triclinic Ni(NH$_{2}$SO$_{3}$)$_{2}$·4H$_{2}$O [P-1] was studied in r2SCAN+U+rVV10, where its spontaneous magnetization equals 0.098 T.
Within DFT-r2SCAN, RhO2 [P42/mnm] is found to have a spontaneous magnetization of 0.26 T and a Fermi-level spin polarization of 21 %.
Within DFT-r2SCAN, tetragonal Rh$_{3}$CoSc$_{4}$ [P4/mmm] is found to have a spontaneous magnetization of 0.035 T and a Fermi-level spin polarization of 28 %.
tetragonal GaCoBa [P4/nmm] was studied in r2SCAN+rVV10, where its spontaneous magnetization equals 0.056 T and its Fermi-level spin polarization equals 39 %.